DFT results

formula & system & method & remark & lg(r/s⁻¹) per vacant site for reaction from the gas phase at 100 °C and 1 Torr & lg(r/s⁻¹) per vacant site for reaction from the gas phase at 200 °C and 1 Torr & lg(r/s⁻¹) per vacant site for reaction from the gas phase at 300 °C and 1 Torr & lg(r/s⁻¹) per vacant site for reaction from the gas phase at 400 °C and 1 Torr & lg(k/s⁻¹) for passage over the barrier from the adsorbed state at 100 °C & lg(k/s⁻¹) for passage over the barrier from the adsorbed state at 200 °C \\
\hline
α-cristobalite SiO2(101) with 4.9 single silanols per nm² & reaction O-GaEt2* + N2O → O-GaEt(OEt)* + N2 (oxidant's insertion; following O-H* + GaEt3 → O-GaEt2* + C2H6; the grafted Ga is bonded to one O and one OH of the surface), 1.63 nm² cell & transition-state theory on r2SCAN+rVV10 & not checked against measurements & -17.8 & -13.3 & -10.3 & -8.2 & -11.2 & -6.2 \\